DFT results

Crystal & Symmetry & Case & Method & Remark & Surface energy per unit area [J/m²] \\
\hline
B2 LuCd & - & (110)-oriented surface, film thickness 15.3 Å & rMS-RPBEl & doubtful: it includes the strain energy of another functional's geometry & 1.1 \\
BaPd2Ag4 & I4/mmm, #139 & (100)-oriented surface, film thickness 3.5 Å & SevenNet-l3i5 (machine-learned potential) & - & 0.9 \\